| formula | system | theory | remark | result |
|---|---|---|---|---|
| hydroxylated monoclinic ZrO2(-111) surface (4.5 bridging OH/nm²) | surface O atom (bonded to H and Zr, and to Ga of the adsorbate; 0.9 Å above the adsorbate-free surface's top heavy atom) beside intact adsorbed GaEt3, coverage = 0.75/nm2 | r2SCAN on r2SCAN+rVV10 geometries | a bond of the surface opens | Bader charge of O (ground state) -1.30 e; Bader charge of O (with the core hole, counting its charge) -0.82 e |
| α-cristobalite SiO2 (101) with silanol number α_OH = 4.9 nm⁻² (single silanols) | O atom (in C4H13N2O3Si; bonded to H and O; accepting an H bond from O, donating an H bond to O) of the adsorbed product of the step O-SiH(NMe2)2* + O3 → O-Si(NMe2)2(OOOH)* (earlier: SiH(NMe2)3 binds at O-H and loses NMe2 as HNMe2), coverage = 0.61/nm2 | r2SCAN on r2SCAN+rVV10 geometries | the product may have lower forms | Bader charge of O (ground state) -0.66 e |
| hydroxylated (-111) face of monoclinic-phase HfO2 bearing 2.3 terminal and 2.3 bridging OH groups per square nanometer | O atom (bonded to C and Hf, and to Hf of the surface; one of 2 alike) of intact adsorbed Hf(OiPr)4, coverage = 0.57/nm2 | r2SCAN on r2SCAN+rVV10 geometries | - | Bader charge of O (ground state) -1.24 e; Bader charge of O (with the core hole, counting its charge) -0.74 e; adsorbate's gain of Bader electrons with the core hole (which overstates the charge transfer) 0.19; range of the initial-state O 1s shifts over the like atoms (highest less lowest) 0.08 eV |